First-principles data

* Ta$_3$Mg (P4/mmm, tetragonal): GAM lowest zone-center optical phonon frequency (negative if imaginary) 118.2 cm^-1